Simulation summary

Task: estimate the DD-PBE0 on HSE06 geometries result for the (Ba_{Hf}–Cu_{i}) defect complex in baddeleyite-type hafnium(IV) oxide (charge +1, spin 1, about C1 symmetry, nucleus: O with 1 Cu at 1.93 Å and 3 Hf at 2.12 to 2.19 Å, 1.93 Å from the atom with the most spin).
Answer: isotropic ¹⁷O hyperfine coupling a -17.1 MHz, axial ¹⁷O hyperfine coupling b (A∥ = a + 2b) -9.12 MHz, quadrupole coupling eQVzz/h of ¹⁷O -3.18 MHz and net spin on the atom (in its Voronoi cell) 0.100 electrons